Simulation summary

InNiMg (Pnma) | MACE-MPA-0 (machine-learned potential) | mean atomic volume: 20 A^3/atom
Pb$_2$HgMgAs$_4$ (C2) | r2SCAN | a: 8.762 Å | b-axis length: 12.35 Å | length of lattice vector c: 6.198 Å | D$_{calc}$: 6.569 g cm⁻³ | avg. NN distance r$_{NN}$: 2.651 Å | average distance from Pb to its 4 nearest neighbors: 2.722 Å
Ga4TeSeS2, sheet | r2SCAN (remark: doubtful) | VBM depth below vacuum: 5.6 eV
In$_3$AlCd$_2$O$_8$ (R$\bar{3}$m) | PBEsol | mean atomic volume: 13 A^3/atom
NbFeGe$_2$ (P4/nmm), (1 0 0) facet, 5.4 Å film | PBEsol | avg. NN distance r$_{NN}$: 2.505 Å | extent of the slab's atomic coordinates along the surface normal: 3.796 Å | minimum atomic pair distance r$_{min}$: 2.401 Å
LiTaIrAl (F-43m) | PBEsol | hole effective mass m$_h$* harmonically averaged over directions: 0.271 m_0 | Voigt–Reuss–Hill shear modulus: 106.1 GPa | E$_{VRH}$: 268.4 GPa | C11: 278.6 GPa | C12: 146.2 GPa
V$_6$GeSb (Pm$\bar{3}$) | r2SCAN | D(E) averaged from about 0.4 eV below to about 0.4 eV above E$_F$: 1.068 states/eV per atom
Cu$_2$CaO$_3$ (Pmmn) | r2SCAN+D3(BJ) | D(E) averaged from about 0.4 eV below to about 0.4 eV above E$_F$: 0.279 states/eV per atom
Cd$_3$ZnSi$_4$As$_8$ (C2) | PET-OMat-S (machine-learned potential) | mean atomic volume: 24 A^3/atom
In$_3$Sc$_5$N$_8$ (Pmmm), neutral V$_{\mathrm{Sc}}$ center (site 1 of 2), 32-atom cell, from the pure elements | AM05 (remark: doubtful: it includes the strain energy of another functional's geometry) | E$_{form}$: 9.2 eV
BiMg$_8$ (I4/mmm) | PBEsol | D(E) averaged from about 0.2 eV below to about 0.2 eV above E$_F$: 0.407 states/eV per atom
MgO (P6$_3$mc), (11$\bar{2}$0) facet, 8.1 Å film | HSE03 | calculated band-gap energy: 4.2 eV [observed: bulk MgO (Fm-3m): band gap = 7.7 eV (approximate)]
HgGeSe (Pmn2$_1$), (1 0 0) facet, 9.7 Å film | HISS | VBM depth below vacuum: 5.0 eV
V$_5$Se$_4$ (I4/m) | r2SCAN | calculated band-gap energy: 0.0 eV
Sc$_4$PS$_4$ (I4/m) | LDA (remark: doubtful: it includes the strain energy of another functional's geometry) | E$_f$: -2.0 eV per atom
CuF$_3$ (Im$\bar{3}$), Pt$_{\mathrm{Cu}}$ center, 1 in 8 | r2SCAN | D(E) averaged from about 0.4 eV below to about 0.4 eV above E$_F$: 0.427 states/eV per atom
Ga$_4$InPAs$_4$ (Imm2), (0 1 0) facet, 4.0 Å film | HSE06 | electron affinity (EA): 3.4 eV
ZrHf$_3$N$_4$ (R3m), neutral V$_{\mathrm{Zr}}$ center, 32-atom cell, from the pure elements | r2SCAN | E$_{form}$: 3.3 eV
InLiRu$_4$Nb$_2$ (P4/mmm) | optPBE-vdW | D(E) averaged from about 0.4 eV below to about 0.4 eV above E$_F$: 0.786 states/eV per atom | NbRu$_2$Li–NbRu$_2$In mixing energy (Fm$\bar{3}$m endmembers as reference): 31.28 meV atom⁻¹
TiCdNa$_2$O$_4$ (I$\bar{4}$), N$_{\mathrm{O}}$ center, 1 in 16 | PBEsol+U | total spin magnetic moment of the cell: 1 μ_B | largest single-site spin moment (m$_{max}$): 0.841 μ_B
Tl$_5$AlGa$_3$Hf$_3$ (F222) | PBEsol | D(E) averaged from about 0.4 eV below to about 0.4 eV above E$_F$: 0.333 states/eV per atom | HfGaAl$_2$–HfGaTl$_2$ mixing energy (I4/mmm endmembers as reference): 7.381 meV atom⁻¹
ZrGe$_3$S$_2$Se$_6$ (P1) | PET-MAD-S 1.6 (machine-learned potential) (remark: doubtful: it includes the strain energy of another functional's geometry) | E$_f$: -0.5 eV per atom
NbLaO$_4$ (Cmc2$_1$), (0 1 0) facet, 14.6 Å film | r2SCAN | specific surface energy: 0.8 J m-2
AgScSe$_2$ (P2$_1$2$_1$2$_1$), (0 1 0) facet, 9.8 Å film | LDA | electron affinity (EA): 4.8 eV
H2Cd2O3 (P-3m1), sheet, 2 layers | r2SCAN | electron affinity (EA): 2.6 eV
PbTe$_3$ (P4/nmm), Se$_{\mathrm{Te}}$ center (next to 6 Te), 1 in 24 | LDA | D(E) averaged from about 0.4 eV below to about 0.4 eV above E$_F$: 0.446 states/eV per atom
Ir$_2$Sc$_3$Mg (P4/mmm) | r2SCAN+SOC | D(E) averaged from about 0.4 eV below to about 0.4 eV above E$_F$: 0.455 states/eV per atom
Ge$_9$Si$_5$ (Cm), Al$_{\mathrm{Ge}}$ center (site 2 of 9), 1 in 27 | r2SCAN | a: 6.841 Å | b-axis length: 3.949 Å | length of lattice vector c: 22.66 Å | average distance from the impurity site to the 4 nearest atoms: 2.442 Å | relative variation of the volume per atom: 0.197 %
Mo$_2$AsP$_2$ (Cm) | r2SCAN | E$_f$: -0.5 eV per atom
SnTi$_2$Ca$_2$O$_8$ (C2/m), (1 0 0) facet, 10.4 Å film | HSE06 | electron affinity (EA): 0.6 eV
CrInBF$_6$ (P1), Cu$_{\mathrm{Cr}}$ center, 1 in 4 | RS-DDH | calculated energy gap between occupied and unoccupied states: 2.639 eV | total spin magnetic moment of the cell: 13 μ_B | largest single-site spin moment (m$_{max}$): 3.709 μ_B
Ga$_4$CuIr$_3$Sr$_2$ (P$\bar{4}$m2), neutral V$_{\mathrm{Sr}}$ center, 30-atom cell | r2SCAN | mean radial shift ⟨Δr⟩ of the defect's first neighbours (negative if inward): -0.040 Å | displacement d$_{max}$ of the most displaced host atom: 0.107 Å